## ordered BaTe0.5Se0.5 in P4/mmm, no. 123
AM05 results
cell volume per atom: 34.2 Å³ per atom

## TaRu in P4/nmm, no. 129
RPA@r2SCAN results
formation enthalpy: -0.18 eV per atom